First-principles data

crystal	symmetry	case	theory	remark	result
α-HFeO₂	-	+3% biaxial strain in the (010) plane, other dimensions held	PBEsol+U	doubtful	conduction-band effective mass 3.07 mₑ
HfGeSiO₆	P2, monoclinic	-	r²SCAN	doubtful	hole effective mass (harmonic mean over directions) 2.578 mₑ
calcite-type NaNO₃	-	+2.25% shear strain between [0001] and [11-20]	GLLB-SC	doubtful	hole effective mass (harmonic mean over directions) 8.517 mₑ
LaCeH6	R-3m	-1.2% biaxial strain in the (11-20) plane	GGA-PBEsol	-	lattice constant c 18.62 Å; D_calc 6.015 g/cm^3; average nearest-neighbor distance 2.288 Å; shortest center-to-vertex distance in the H coordination polyhedron 2.264 Å; longest H–X distance (X = first-shell neighbor) 2.748 Å; relative change in the (112̄0) interplanar spacing 0.758 %
PbMgSeTe	R3m	-	vdW-DF	-	average volume per atom 30.2 A^3/atom
K₂SbNbO₆	P4/mmm, tetragonal	-	PET-OMat-S (machine-learned potential)	without LO-TO splitting	highest phonon wavenumber at q = 0 (without LO–TO splitting) 740 cm⁻¹
Rb3Mn2CoF9	P63/mmc	-	PBE+U	-	heat of formation -2.89 eV atom⁻¹
Ga5AlN6	Cm	-2.4% biaxial strain in the (001) plane	GGA-PBEsol	-	cell parameter a 11.40 Å; b lattice parameter 3.094 Å; lattice constant c 7.652 Å; D_calc 5.851 g/cm^3; average nearest-neighbor distance 1.907 Å; shortest center-to-vertex distance in the Al coordination polyhedron 1.879 Å
CuCoNi	I4mm	-	EAM (force field)	-	modulus of rigidity (Hill average) 70.77 GPa; Young's modulus (Voigt–Reuss–Hill average) 184.6 GPa; elastic stiffness constant C11 278.7 GPa; elastic stiffness constant C12 64.72 GPa; elastic stiffness constant C13 129.8 GPa; elastic stiffness constant C33 207.5 GPa
LaHfNO2	Pmma	at 12 GPa	GGA-PBEsol	-	hole effective mass (harmonic mean over directions) 0.559 mₑ
GeSn₃S₅Se₃	Pm, monoclinic	-0.8% biaxial strain in the (001) plane	LDA	-	computed direct gap Eg,dir 0.435 eV
Sr2BiTaO6	Pmm2	at 2 GPa	vdW-DF2	-	conduction-band effective mass 1.70 mₑ